First-principles data

crystal, symmetry, system, theory, remark, result
monoclinic zirconia, -, "Cl-Ge pair (Cl_{O}–Ge_{Zr}), minimum-energy configuration at every charge state", DD-r²SCAN, not checked against measurements, "lowest principal value of the elastic dipole (positive if it expands the crystal) (charge -1, Fermi level at the valence band top) 5.5 eV; middle principal value of the elastic dipole (positive if it expands the crystal) (charge -1, Fermi level at the valence band top) 14.7 eV; highest principal value of the elastic dipole (positive if it expands the crystal) (charge -1, Fermi level at the valence band top) 26.1 eV"
clean InAs(110) surface, -, "N atom (in C6H14N; bonded to 2 C, and to In of the surface) of the adsorbed product of the step SiH3(NiPr2) → SiH3* + NiPr2*, adsorption density 0.64 nm⁻²", PBEsol ΔSCF on r²SCAN+rVV10 geometries, "its lab check passed, but had no case like this; the product may have lower forms", "core-level N 1s binding energy (from the vacuum level of the adsorbate-free surface, calibrated to one measured line) 401.48 eV"
Pd₂Al₃, P3̄m1, "free-standing [21̄1̄0] NW (diameter 0.98 nm), longitudinal transport at 300 K, one 20-atom Al₁₂Pd₈ unit per period", r2SCAN, not checked against measurements, ballistic conductance (Fermi level shifted by -0.2 eV) 8.44 G₀; ballistic conductance (Fermi level shifted by -0.1 eV) 8.22 G₀; ballistic conductance (Fermi level shifted by +0.1 eV) 8.37 G₀; ballistic conductance (Fermi level shifted by +0.2 eV) 7.84 G₀
surface reaction HI(a) → H(a) + I(a) over Al-terminated Al₃Ta(110) precovered by I at 6.5 per nm², -, A = 1.4 nm², r²SCAN+rVV10//rev-vdW-DF2, "the same calculation in rev-vdW-DF2 missed its lab check on clean surfaces' barriers; the surface itself rearranges; the layer rearranges into a lower form than its reference; the layer rearranges into a higher form than its reference, and a lower one may exist; an adsorbed state may be short-lived; the layer has a lower arrangement that the search missed; the products may have a lower form, or attract", reverse activation barrier from the separately adsorbed products 1.15 eV